DFT results

r2SCAN gives the neutral point defect v_Hg (site 1 of 2) in MgCd2Hg2Te5 (Cm) (30-atom host supercell, chemical potentials taken from the elemental phases) (remark: doubtful) a formation energy of 2.04 eV.
PET-OMat-S (machine-learned potential) gives the neutral point defect Co_Cu (site 2 of 2) in Co5Cu3 (Fmm2) (32-atom cell, Co-rich growth conditions) a formation energy of 0.06 eV.
optPBE-vdW gives the neutral point defect Ca_Zn in CaLaZn (I4mm) (27-atom host supercell, chemical potentials taken from the elemental phases) (remark: doubtful: it includes the strain energy of another functional's geometry) a formation energy of 1.56 eV.
PBEsol predicts that the neutral point defect Cu_Rh (next to 4 Al and 4 Cu) in Rh4CuAl3 (Pmmm) (32-atom host supercell, chemical potentials taken from the elemental phases) has a formation energy of 0.71 eV.